DFT results

| Formula | Symmetry | Case | Method | Result |
|---|---|---|---|---|
| Al3In2As5 | C2 | (001) biaxial strain, ε = +1% | DFT-PBE | largest Al–ligand distance in the first coordination shell 2.512 Å; (001) out-of-plane strain -0.777 % |
| AlCuRuNb | Pmmm | (001) biaxial strain, ε = +0.8% | DFT (r2SCAN) | largest Al–ligand distance in the first coordination shell 2.689 Å; (001) out-of-plane strain -0.532 % |
| Al2Ce2GeSi | Imm2 | +1% [001] uniaxial strain | DFT-PBE | largest Al–ligand distance in the first coordination shell 2.482 Å; mean lateral strain ε_lat -0.319 % |
| ZrAl2O5 | Cmcm | - | DFT (r2SCAN) | largest Al–ligand distance in the first coordination shell 2.244 Å |